Calculated properties

Compound, Symmetry, Functional, Result
Ni₅CoNb₂, "C222, orthorhombic", r2SCAN, average bond length from Ni to its 12 closest atoms 2.571 angstrom
Pt8NiAg, P2/m, PBEsol, average bond length from Ni to its 12 closest atoms 2.717 angstrom; average bond length from Ag to its 12 closest atoms 2.736 angstrom